Simulation summary

formula; symmetry; theory; result
rhombohedral Fe1 Sc2 Zn3; R-3m; r2SCAN; "real part of the relative permittivity at 633 nm -5.3; absorptive part ε2 of the complex permittivity for 633 nm light 16"
orthorhombic B4 Ca1 Rh6 Y1; Pmmm; r2SCAN; "EFG tensor eigenvalue Vzz for Ca 5.11 ×10²¹ V/m²; Ca-site field-gradient asymmetry parameter 0.08; magnitude of CQ(Ca) 5.05 MHz; highest Ca NQR frequency 1.08 MHz; EFG tensor eigenvalue Vzz for Y 11.8 ×10²¹ V/m²; Y-site field-gradient asymmetry parameter 0.08"
tetragonal Ba1 Ge2 Mg2; P4/nmm; r2SCAN; "5d-projected local density of states at the Fermi level per eV per barium atom 0.15; 4s-projected local density of states at the Fermi level per eV per germanium atom 0.027; 4p-projected local density of states at the Fermi level per eV per germanium atom 0.49"
rhombohedral Ag1 In3 Se8 Sn2; R3m; r2SCAN+rVV10; "4d-projected local density of states at the Fermi level per eV per silver atom 0.020; 5s-projected local density of states at the Fermi level per eV per indium atom 0.021; 5p-projected local density of states at the Fermi level per eV per indium atom 0.014; 5s-projected local density of states at the Fermi level per eV per tin atom 0.32; 5p-projected local density of states at the Fermi level per eV per tin atom 0.10; 4p-projected local density of states at the Fermi level per eV per selenium atom 0.17"
tetragonal P2 Rh2 Y1; P4/nmm; r2SCAN; absorptive part ε2 of the interband dielectric function averaged from 800 to 2500 nm 23
Ag4AuZn5; P4/mmm; r2SCAN; "nearest-neighbour bond length d(Au–Zn) 2.71 Å; nearest-neighbour bond length d(Ag–Zn) 2.72 Å"
tetragonal Ag1 As1 Ru1; P4/nmm; r2SCAN; calculated E_gap 0.00 eV
trigonal Mg2 P2 Y1; P-3m1; r2SCAN; "wavelength at the reflectance minimum 680 nm; dip reflectance 15 %"